First-principles data

Ti$_{4}$NaSiN$_{3}$ (Cmcm), (010) face
functional: DFT (r2SCAN)
surface formation energy: 0.2 J m⁻²

AcBa$_{2}$SF$_{5}$ (P4/nmm)
functional: hybrid DFT (HSE06)
calculated smallest valence-to-conduction band separation at the same k-point: 3.33 eV